crystal & system & functional & remark & ¹⁷O quadrupolar coupling constant C_Q [MHz] \\
\hline
reduced-density amorphous InGaZnO$_4$ (ρ = 5.24 g cm⁻³) & O atom (bonded to 1 In, 1 Ga and 1 Zn; 1.90 Å from the defect) at interstitial H (charge -1; as a hydroxyl; nearest metals Zn at 2.4 Å, Zn at 2.5 Å, Zn at 2.6 Å, In at 3.1 Å and Ga at 3.3 Å) & HSE06 on r2SCAN geometries & such values missed their lab check; a learned potential made the glass; metals trap two of the electrons, and in HSE06 such forms are almost never as stable as charge +1; includes a lasting rearrangement of the glass & -3.71 \\